Calculated properties

With SCAN0, we obtain for C2H8ClN5O (P-1) (-4.5% uniaxial strain along [001], other dimensions held) a calculated band gap of 6.7 eV. With HSEsol, we obtain for Mg3PdAu5Zn3 (Imm2) a calculated band gap of 0.0 eV. With HSE, we obtain for RbKSc2P2O (I4mm) (on the lattice of RbKSc2As2O) a calculated band gap of 0.7 eV. With DD-r2SCANH, we obtain for NaLaZr2O6 (R3) (on the lattice of NaLaTi2O6) a calculated band gap of 6.5 eV. With r2SCAN+rVV10, we obtain for carbon ditelluride (Ibam) (at 6 GPa) a calculated band gap of 0.0 eV. With TASK, we obtain for Rb2H4AsPO8 (C2) a calculated band gap of 6.7 eV. Calculations on Pd5PbAs (P4/mmm) with HSEsol yield a calculated band gap of 0.0 eV. With r²SCAN, we obtain for LiCu4S4 (P-3m1) a calculated band gap of 0.0 eV. Calculations on Ta2NbN3 (P-6) (+0.75% biaxial strain in the (0001) plane) with r²SCAN yield a calculated band gap of 0.0 eV. Calculations on Au2CuP (P4/mmm) with MS0 yield a calculated band gap of 0.0 eV. With TM, we obtain for NbW6Al (P4/mmm) a calculated band gap of 0.0 eV. With HSE, we obtain for ZrIr2Au (P4/mmm) a calculated band gap of 0.0 eV.